Simulation summary

r2SCAN predicts that a Ga atom (neighbours O at 1.89, 1.90, 1.95, 2.02 and 2.03 Å; nearest metal Zn at 2.86 Å; 3.19 Å from the defect) at interstitial H (charge +1; as a hydroxyl; nearest metals Ga at 2.6 Å, In at 2.6 Å, Zn at 2.6 Å, Zn at 2.9 Å and Ga at 3.2 Å) in amorphous InGaZnO4 (remark: not checked against measurements; a learned potential made the glass; includes a lasting rearrangement of the glass; without the cell's charged background, about 0.2 eV higher per unit of positive charge; with the core hole its sign may differ) has a ΔE_B(Ga 1s, initial state) with respect to the pristine-film Ga average of -0.07 eV and a defect-induced initial-state shift in the Ga 1s binding energy of the same atom of -0.71 eV.
r2SCAN gives a Ga atom (bonded to 4 O; 3.67 Å from the defect) at an O vacancy holding one H (charge +1; as H on metal; the missing O was bonded to 4 Ga; nearest metals Ga at 1.8 Å, Ga at 2.1 Å, Ga at 2.2 Å, Ga at 2.3 Å and Ga at 3.4 Å) in a-Ga2O3 (remark: not checked against measurements; a learned potential made the glass; without the cell's charged background, about 0.2 eV higher per unit of positive charge; with the core hole its sign may differ) a ΔE_B(Ga 1s, initial state) with respect to the pristine-film Ga average of 0.37 eV and a defect-induced initial-state shift in the Ga 1s binding energy of the same atom of 0.19 eV.
r2SCAN gives a Ga atom (bonded to 4 O; 3.86 Å from the defect) at interstitial H (charge -1; as H on metal; nearest metals In at 1.8 Å, Zn at 2.0 Å, In at 2.8 Å, In at 2.9 Å and Ga at 2.9 Å) in a-InGaZnO (In:Ga:Zn = 2:1:1) (remark: not checked against measurements; a learned potential made the glass; usually not the lowest form at this charge; without the cell's charged background, about 0.2 eV higher per unit of positive charge; with the core hole its sign may differ) a ΔE_B(Ga 1s, initial state) with respect to the pristine-film Ga average of 0.22 eV and a defect-induced initial-state shift in the Ga 1s binding energy of the same atom of -0.14 eV.
r2SCAN predicts that a Ga atom (bonded to 4 O; 3.92 Å from the defect) at an O vacancy holding one H (charge -1; as H on metal; the missing O was bonded to 3 Ga; nearest metals Ga at 1.6 Å, In at 1.8 Å, Ga at 2.1 Å, Ga at 3.1 Å and Ga at 3.4 Å) in amorphous ternary oxide containing indium and gallium in a mole ratio of 1 to 5 (remark: not checked against measurements; a learned potential made the glass; metals trap two of the electrons, and in HSE06 such forms are almost never as stable as charge +1; without the cell's charged background, about 0.2 eV higher per unit of positive charge; with the core hole its sign may differ) has a ΔE_B(Ga 1s, initial state) with respect to the pristine-film Ga average of 0.05 eV and a defect-induced initial-state shift in the Ga 1s binding energy of the same atom of 0.10 eV.
r2SCAN gives a Ga atom (with a share of the trapped electrons; neighbours O at 1.85, 1.87 and 1.98 Å; nearest metal Ga at 2.60 Å; 1.66 Å from the defect) at an O vacancy (charge 0; the missing O was bonded to 2 Ga and 1 Zn; nearest metals Ga at 1.5 Å, Ga at 1.7 Å, Zn at 2.2 Å, Ga at 3.2 Å and Ga at 3.3 Å) in amorphous Ga-Zn oxide (Ga:Zn = 2:1) (remark: not checked against measurements; a learned potential made the glass; with the core hole its sign may differ) a ΔE_B(Ga 1s, initial state) with respect to the pristine-film Ga average of 0.15 eV and a defect-induced initial-state shift in the Ga 1s binding energy of the same atom of 0.14 eV.